First-principles data

formula; system; method; remark; result
a-SiO2 with a surface OH coverage of 4.1 per nm²; "AlCl3 adsorbed on a full inhibitor layer of (dimethylamino)trimethylsilane (bound by SiMe3(NMe2) + H* → SiC3H9* + C2H7N; 2.8 per nm²), 1.45 nm² cell"; rev-vdW-DF2//r²SCAN+rVV10; "not checked against measurements; one patch of a glass that a learned potential made; the slab has a lower form"; molecular adsorption energy (negative if bound) -0.71 eV
polar o-HfO2 co-doped on the cation sublattice with In (6.25%) and Nb (6.25%); stress-free, one quasi-random Hf28In2Nb2O64 cell; PBEsol; not checked against measurements; calculated band-gap energy (counting any defect levels) 3.12 eV
interstitial H in amorphous InGaZnO4 (cooled at 270 K/ps); mean over O sites bonded to 3 In + 1 Zn; r²SCAN; "a learned potential made the glass; not checked against measurements"; relative energy with respect to the average oxygen site, charge +1 0.03 eV
silicon (100) surface in the 2×1 reconstruction with one fluorine atom bonded to each dimer atom; "surface Si atom (bonded to 2 F and 2 Si; 1.5 Å below the adsorbate-free surface's top heavy atom) beside intact adsorbed MoO2Cl2, coverage 0.85 per nm²"; r²SCAN on r²SCAN+rVV10 geometries; a bond of the surface opens; "ground-state Bader charge of Si 1.49 e; Bader charge on core-ionised Si, counting the hole's positive charge 0.90 e"
gas-phase reaction AlH2(iPr) → AlH + C3H8; -; PBE0-D3(BJ); -; "magnitude of the imaginary frequency at the transition state 888 cm-1; TS Al-H bond distance (cleaving bond) 1.589 Å; TS Al-C bond distance (cleaving bond) 2.359 Å; R_TS(C-H) for bond formation 1.831 Å"
a-HfO2 with a surface OH coverage of 6.7 per nm²; "bis(cyclopentadienyl)dimethylhafnium adsorbed on a full inhibitor layer of (dimethylamino)trimethylsilane (bound by SiMe3(NMe2) + H* → SiC3H9* + C2H7N; 2.5 per nm²), 1.19 nm² cell"; HSE06-D3(BJ)//r²SCAN+rVV10; "not checked against measurements; one patch of a glass that a learned potential made"; molecular adsorption energy (negative if bound) -0.87 eV
gaseous AlCl2(OH2); name: aquadichloroaluminium; ωB97X-D3(BJ); -; "zero-point vibrational energy (ZPVE) 0.771 eV; lowest harmonic wavenumber ν̃_min 127 cm-1; largest harmonic wavenumber 3840 cm-1"
Zr-substituted Pca2₁ HfO2, 75% of cation sites; stress-free, one quasi-random Zr24Hf8O64 cell; r²SCAN; -; "mean static k value at fixed strain 24.7; clamped static relative permittivity along a (long axis) 21.2; static dielectric tensor component ε_22 at constant strain 26.9; κ along the polar axis c (static, fixed strain) 26.0"
gas-phase reaction SnH3(hmds) → SnH2 + SiMe3(NHSiMe3); hmds: bis(trimethylsilyl)amido; PBE0-D3(BJ); not checked against measurements; "reaction enthalpy at 298 K 84.1 kJ mol⁻¹; ΔS_rxn at 298 K and 1 bar 170 J/(mol K)"
hexagonal La2O3; Zn substitutional on La next to the La vacancy (Zn_La–V_La), in the lowest form on its migration path; DD-r²SCAN; "the pair may not be bound; a rival form or path lies close; not checked against measurements"; "minimum eigenvalue of the elastic dipole tensor P(q = -4), electron chemical potential at the VBM (positive for a defect that expands the host) -1.0 eV; elastic dipole tensor, middle principal component, q = -4, E_F at VBM, positive if the defect expands the lattice 3.6 eV; maximum principal elastic dipole, charge -4, E_F − E_VBM = 0 (positive for expansion) 4.3 eV"
Al(CH3)F2 adsorbed on Mo(111); -; RPBE//rev-vdW-DF2; the same calculation in rev-vdW-DF2 missed its lab check; "E_ads (negative if bound) -2.14 eV; ΔE_form (ref. Al(s), CH4(g), HF(g), H2(g)) -4.02 eV"
β-Ga2O3 (C2/m) with Ce on 2.5% of the Ga sites (9.5×10²⁰ cm⁻³); periodic array of neutral dopants, site beside 6 O, at the undoped r2SCAN lattice, no spin-orbit coupling; r²SCAN; "not checked against measurements; dopant states pin the Fermi level, so the carrier count is an estimate"; "VBM shift upon doping, with host-core alignment -0.011 eV; unfolded weight at the valence band edge E_v 92 %; cerium character of the valence band edge 0.3 %; spin splitting at the top of the valence band (E_minority − E_majority) 0.003 eV; host-core-aligned shift of the conduction band minimum (CBM) with doping 0.097 eV; unfolded spectral weight of the conduction band minimum 94 %"